HSE06 on r2SCAN+rVV10 geometries run on rock salt AlN with Ca on 12.5% of the cation sites and Hf on 12.5% of the cation sites, stress-free, one quasi-random Al36Ca6Hf6N48 cell (remark: not checked against measurements) finished: ΔE_VBM with respect to the wurtzite phase (aligned at anion sites) = 0.01 eV, E_CBM − E_CBM(wurtzite), aligned at the anions = -0.12 eV
HSE06 on r2SCAN+rVV10 geometries run on cadmium-doped ZnO, rocksalt phase, doping level 33.3% of cation sites, stress-free, one quasi-random Zn32Cd16O48 cell (remark: not checked against measurements) finished: ΔE_VBM with respect to the wurtzite phase (aligned at anion sites) = 0.18 eV, E_CBM − E_CBM(wurtzite), aligned at the anions = 0.07 eV
HSE06 on r2SCAN+rVV10 geometries run on layered hexagonal AlN held planar, containing substitutional oxygen on 12.5% of anion sites compensated by vacancies on 4.17% of cation sites, stress-free, Al46N42O6 cell (remark: not checked against measurements) finished: ΔE_VBM with respect to the wurtzite phase (aligned at anion sites) = 0.06 eV, E_CBM − E_CBM(wurtzite), aligned at the anions = 0.36 eV
HSE06 on r2SCAN+rVV10 geometries run on cadmium-doped ZnO, rocksalt phase, doping level 41.7% of cation sites, stress-free, one quasi-random Zn28Cd20O48 cell (remark: not checked against measurements) finished: ΔE_VBM with respect to the wurtzite phase (aligned at anion sites) = 0.22 eV, E_CBM − E_CBM(wurtzite), aligned at the anions = 0.04 eV